According to vdW-DF-C09, cubic tungstia ([110] axis strained uniaxially by -2%) has a lowest optical phonon frequency at Γ (imaginary shown as negative) of -260.0 cm-1.
According to vdW-DF-C09, Mn5ZnO8 (F-43m) has a net magnetic moment μ of 0.24 μB/atom.
According to PBE, Hf9Fe8Ni3 (I4/m) has a unit-cell parameter a of 9.749 Å and a unit-cell edge length c of 6.340 Å.
According to MACE-MPA-0 (machine-learned potential), InAl2F9 (P4/mmm) has an atomic volume of 14.5 Å^3/atom.
At the PBE level, Fe4Ni (C2/m) (under biaxial strain of +3% in the (100) plane) shows a maximum distance from Fe to its first-shell neighbors of 2.706 Å.
According to PBE+D3(BJ), B4N3As (Imm2) has a ρ of 3.059 g cm⁻³, an average nearest-neighbour interatomic distance of 1.533 Å, a unit-cell parameter a of 2.718 Å, a b-axis lattice constant of 13.25 Å, a unit-cell edge length c of 4.830 Å and an avg. NN distance at the As site (3 neighbors) of 1.776 Å.
At the PBEsol level, IrCo3 (Cmmm) shows a mean density of states in a window of roughly ±0.2 eV centred on E_F of 1.375 states/eV per atom, an avg. Fermi velocity v_F of 3.041 10⁵ m/s, a near-E_F spin polarization of -28.99 % and a largest local magnetic moment (spin contribution) of 1.791 Bohr magnetons.
According to r2SCAN, W4Mo2Ir3Ag3 (Pm) has a ΔH_f of 0.25 eV per atom.
According to EAM (force field), AgCu2Al (R3m) has an atomic volume of 14.6 Å^3/atom.
At the PBEsol level, Li4TaBiNb2O12 (R3) (uniaxial ε_[0001] = +3%, ε_⊥ = 0) shows an effective mass of electrons of 2.33 m₀.
At the GFN1-xTB (tight binding) level, TiSi7C8 (P3m1) (-4.5% biaxial strain in the (0001) plane) shows an E(ε) − E(0) of 71.11 meV/atom and a direction-averaged in-plane stress σ_ip (positive for tension) of -23.67 GPa.
According to PET-OMat-S (machine-learned potential), CdZn3SeTe3 (P4/mmm) has a shear modulus (VRH average) of 25.83 GPa, an aggregate Young's modulus Y (VRH) of 66.69 GPa, an elastic modulus C11 of 94.78 GPa, an elastic modulus C12 of 28.35 GPa, an elastic modulus C13 of 32.32 GPa and an elastic modulus C33 of 103.5 GPa.